r2SCAN meta-GGA run on SnZr2SrS6 (#31) finished: formation energy = -1.6 eV/atom
r2SCAN+rVV10 run on GaVO3 (R-3) finished: formation energy = -2.4 eV/atom
r2SCAN meta-GGA run on copper aluminum sulfide (CuAlS2) (#65) finished: formation energy = -0.9 eV/atom
r2SCAN+D4 run on BiLi5I4 (#11) finished: formation energy = -1.1 eV/atom
r2SCAN meta-GGA run on BaRa2K3Sb3 (#44) finished: formation energy = -0.9 eV/atom
r2SCAN meta-GGA run on Ga8Cu9Sr2 (#166) finished: formation energy = -0.2 eV/atom
r2SCAN+rVV10 run on PdRbSb (#63) finished: formation energy = -0.3 eV/atom
r2SCAN meta-GGA run on Ru2TeSe3 (#148) finished: formation energy = -0.4 eV/atom